Calculated properties

Calculations on EuMgRuH6 (space group F-43m) with r²SCAN yield a H NQR frequency ν_NQR (highest line) of 0.049 MHz.
With r²SCAN, we obtain for PbAl3Ga2Ba5 (space group #187) a Ba 5p orbital occupancy per atom of 6.0, a mean energy of the filled barium 5p states measured from the Fermi level of -14.05 eV, a Ga 4s orbital occupancy per atom of 1.4, a mean energy of the filled gallium 4s states measured from the Fermi level of -5.61 eV, a Ga 4p orbital occupancy per atom of 2.8 and a mean energy of the filled gallium 4p states measured from the Fermi level of -1.75 eV.
With r²SCAN, we obtain for Al4Hf3C6 (space group #166) a real part of the dielectric function at 633 nm of 1.8 and an imaginary part of the dielectric function at 633 nm of 7.8.
Calculations on Sn3PtLa2 (space group #8) with r²SCAN yield a formation energy per atom of -0.89 eV/atom.
With r²SCAN, we obtain for CaNb2Al4 (space group I4/mmm) a K0 of 101 GPa.
With r²SCAN, we obtain for Ba2Zn (space group C2/m) (remark: metallic, and in good metals electrons carry most of the heat) a Pugh ratio (K/G) of 2.20, a compressional wave velocity of 2.18 km s⁻¹, a transverse acoustic velocity of 1.16 km s⁻¹, a Debye-averaged speed of sound of 1.30 km s⁻¹, a T_Debye of 108 K and a κ_min of 0.19 W/(m K).
Calculations on TaTi3Se8 (space group #166) with r2SCAN+rVV10 yield an unscreened plasma energy of the conduction electrons of 2.78 eV, a lowest unscreened intraband plasma energy over electric-field directions of 1.10 eV, an energy of the lowest plasmon mode of 19.79 eV, a negative of the ratio of the real to the imaginary part of the permittivity at 633 nm of 0.03, an αs (opaque sample) of 60 % and a visible light transmittance of a 10 nm film of 61 %.
With r²SCAN, we obtain for Pt2Sc3Y2 (space group #12) an orbital-resolved DOS at EF for Y 4d (eV⁻¹ per Y atom) of 1.32, an orbital-resolved DOS at EF for Sc 3d (eV⁻¹ per Sc atom) of 0.91 and an orbital-resolved DOS at EF for Pt 5d (eV⁻¹ per Pt atom) of 0.13.
Calculations on UBa2Cs2Se6 (space group #12) with r2SCAN+rVV10 yield a formation energy per atom of -1.70 eV/atom.
With r²SCAN, we obtain for Al3Pd2FeTi3 (space group #189) an absorptive part of the interband relative permittivity at 3 eV of 16 and an absorptive part of the interband relative permittivity at 5 eV of 11.
Calculations on Au2Zn7 (space group P-3m1) with r²SCAN yield a ρλ product along the least favorable axis of 12.1 ×10⁻¹⁶ Ω m².
Calculations on FrTi2Cl7 (space group P21/m) with r2SCAN+U+rVV10 yield an electron DOS mass mde of 13 m_0, a CB effective density of states at 300 K of 1.1e+21 cm^-3, an energy distance to the next-lowest conduction band with the same spin orientation of 0.10 eV, a hole DOS mass mdh of 26 m_0, an effective density of states in the valence band at 300 K of 3.4e+21 cm^-3 and a splitting between the top valence band and the next same-spin band of 0.01 eV.
With r²SCAN, we obtain for CrW2B2 (space group #127) an average atomic basin volume of tungsten from Bader analysis of 13.0 Å^3, an average atomic basin volume of chromium from Bader analysis of 9.4 Å^3 and an average atomic basin volume of boron from Bader analysis of 8.7 Å^3.
Calculations on Mn2NbTi (space group #123) with r²SCAN yield a formation energy per atom of -0.06 eV/atom.
With r²SCAN, we obtain for Ac2ErHoO6 (space group #14) an electron effective mass perpendicular to the ab plane of 0.35 m_0, an electron effective mass me* along the b direction of 0.36 m_0 and an effective mass of electrons along the crystallographic a axis of 0.38 m_0.
Calculations on Dy2CeRb3S6 (space group #12) with r2SCAN+rVV10 shifted to the HSE06 gap (remark: 4f levels left out) yield an energy at which direct absorption first reaches 1 per micrometre of 3.21 eV, a calculated absorption onset relative to the band gap of 0.26 eV, an energy at which direct absorption first reaches 10 per micrometre of 5.43 eV, an optical absorption coefficient for vertical transitions at a wavelength of 589 nm of 0.00 per μm and a photovoltaic efficiency limit of a 0.5 μm film from direct optical transitions of 2.3 %.
Calculations on ZnRu2Si (space group #63) with r²SCAN yield an unscreened plasma energy of the conduction electrons of 4.61 eV, a lowest unscreened intraband plasma energy over electric-field directions of 2.63 eV, an energy of the lowest plasmon mode of 20.62 eV, a negative of the ratio of the real to the imaginary part of the permittivity at 633 nm of 0.05, an αs (opaque sample) of 42 % and a visible light transmittance of a 10 nm film of 22 %.
With r2SCAN+rVV10, we obtain for RbTlSiSe2S (space group C2/m) an elastic stiffness constant C44 of 7.9 GPa, an elastic stiffness constant C55 of 13.7 GPa, an elastic stiffness constant C66 of 2.5 GPa, an elastic stiffness constant C15 of 9.0 GPa, an elastic stiffness constant C25 of -0.3 GPa and an elastic stiffness constant C35 of -4.3 GPa.
With r²SCAN, we obtain for TlPrSe2O8 (space group #148) a formation energy per atom of -1.45 eV/atom.
Calculations on TaHf3N (space group #221) with r²SCAN yield a distance between the nearest hafnium and nitrogen atoms of 2.22 angstrom and a distance between the nearest hafnium and tantalum atoms of 3.14 angstrom.
Calculations on La4AsSe3 (space group #65) with r2SCAN+rVV10 yield a λ at the reflectance dip of 640 nm and a reflectance R(λ_dip) of 9 %.
With r²SCAN, we obtain for ZnNaF4 (space group #14) a net magnetization of 0.17 μB/atom.
Calculations on La3Te4O10Cl5 (space group #2) with r²SCAN yield a volume of 19.7 Å³ per atom.
With r²SCAN, we obtain for Fe3Ge (space group #139) a Js of 1.84 T and a spin polarization at EF of -37 %. Measurements on Fe3Ge (ε (hexagonal), P63/mmc) find a saturation moment per atom of 1.65 μB.